Computed values

HSE12s predicts that As substituting for N (3-fold site) in W2N3 in P63/mmc (1 in 24) has a density of electronic states g(E) within roughly 0.4 eV on either side of the Fermi level of 0.228 states/eV per atom.
PET-MAD-S 1.6 (machine-learned potential) predicts that Te-site Bi (Bi(Te)) in beta-SnTe (substitution level 1/16) has an energy of substitution of 0.94 eV.
SevenNet-0 (machine-learned potential) predicts that Ir-site Lu (Lu(Ir)) (site 1 of 2) in FeIr₃ in P4/mmm (substitution level 1/24) has an energy of substitution of -1.41 eV.
HISS gives La₂Pt₈P in Cm a density of electronic states g(E) within roughly 0.4 eV on either side of the Fermi level of 0.334 states/eV per atom.